We ran PBEsol + Boltzmann transport with a constant mean free path on La3Cd2As6 (C2/m) (r2SCAN structure, axes b < c < a) (remark: the same calculation in r2SCAN missed its lab check; the mean Hall coefficient's sign depends on the scattering that is assumed; so anisotropic that a polycrystal's value can lie far from the mean; numerically unsure, as it hardly conducts in one direction) and found that its apparent carrier density from the size of the mean Hall coefficient at 295 K is 0.412 ×10²² cm⁻³.